{"compound": "wurtzite magnesium telluride (10-10) surface", "space_group": "P63mc", "system": "film thickness 11.9 Å", "method": "PBE+D3(BJ)", "surface energy σ [J/m2]": 0.5}